## CaCuSn [Imm2], r2SCAN cell and atomic positions, with b > c > a
PBEsol + Boltzmann transport with a constant mean free path results
remark: the same calculation in r2SCAN missed its lab check; so anisotropic that a polycrystal's value can lie far from the mean
apparent charge-carrier density from the modulus of the mean Hall constant at 295 K: 1.35 ×10²² cm⁻³
Hall mobility at 295 K normalized to a 1 nm mean free path: 1.73 cm2/V·s